Within mBJ, monoclinic Ag2CdSiS2Se2 in C2 (+0.8% biaxial strain in the (001) plane) is found to have a harmonic mean of the directional hole effective masses of 1.288 m₀. Within AM05, hexagonal lanthanum copper oxide LaCuO2 in P63/mmc (remark: doubtful) is found to have a harmonic mean of the directional hole effective masses of 1.943 m₀. Within TASK, orthorhombic AuS2Cl in C2221 (+1% uniaxial strain along [100]) is found to have a harmonic mean of the directional hole effective masses of 1.458 m₀. monoclinic C4H7I2NTe2 in Cc (+2.4% uniaxial strain along [001]) was studied in PBEsol, where its harmonic mean of the directional hole effective masses equals 3.171 m₀. perovskite YCrO3 (-0.8% uniaxial strain along [100]) was studied in r²SCAN+rVV10 (remark: not the ground state), where its harmonic mean of the directional hole effective masses equals 2.588 m₀ and its largest on-site spin moment equals 2.821 μB. Measurements on unstrained YCrO3 (Pnma) find an ordered moment of 2.96 μB (for Cr, 4.2 K). Within mBEEF, SrHOBr in P63mc (on the lattice of SrHOCl) is found to have a harmonic mean of the directional hole effective masses of 1.606 m₀. GaB2NP2 in P3m1 was studied in r2SCAN, where its harmonic mean of the directional hole effective masses equals 0.359 m₀, its Hill shear modulus equals 141.1 GPa, its VRH Young's modulus equals 331.5 GPa, its C11 equals 382.6 GPa and its C12 equals 67.13 GPa. cubic BaSiH6 in Fm-3m was studied in HSE06 (remark: doubtful), where its harmonic mean of the directional hole effective masses equals 0.715 m₀.